DFT results

the dissociation of adsorbed CH₃CH₂I into adsorbed CH₂CH₂I and H on CO-precovered Ru(0001) (9.8 CO per nm²) (1.02 nm² cell) was studied in harmonic transition-state theory on RPBE//rev-vdW-DF2 (remark: any barrier to entering the layer is left out; only an estimate, as no saddle converged; further bonds break past the saddle), where its log10 of the reactive sticking probability at 300 °C, assuming no blocking by the layer equals -22.6.